{"formula": "Fe7Pt3PdNi3", "sg": "P4mm", "case": "on the lattice of Fe7Co3PdNi3", "xc": "PBEsol", "bulk elastic modulus [GPa]": 339}
{"formula": "CoPd5", "sg": "R32", "case": "-3% biaxial strain in the (0001) plane", "xc": "r²SCAN", "remark": "doubtful: the cells may be in different spin or electronic states, so their differences needn't come from the stated change", "density of states within about 0.2 eV of the Fermi energy [states/eV per atom]": 1.095, "spin polarisation of the electronic states near the Fermi level [%]": -65.05, "largest single-site spin moment (m_max) [μ_B]": 2.320}
{"formula": "Mn2AgSnS4", "sg": "I-42m", "xc": "PBEsol", "volume [Å^3/atom]": 22}
{"formula": "Ag2Au6InSb", "sg": "C2", "xc": "r²SCAN", "density of states within about 0.2 eV of the Fermi energy [states/eV per atom]": 0.246}
{"formula": "RbCd2Zn2As3", "sg": "P-4m2", "xc": "AM05", "theoretical minimum direct energy gap [eV]": 0.410}
{"formula": "ordered TiBr2.5I0.5", "sg": "Amm2", "xc": "r²SCAN", "remark": "doubtful: it includes the strain energy of another functional's geometry", "formation enthalpy [eV per atom]": -1.5}
{"formula": "ordered Si0.2Ge0.8", "sg": "R-3m", "case": "+1% biaxial strain in the (11-20) plane", "xc": "MACE-MPA-0 (machine-learned potential)", "volume [Å^3/atom]": 23}
{"formula": "KVWO6", "sg": "Ima2", "xc": "PBE+U", "largest single-site spin moment (m_max) [μ_B]": 0.000}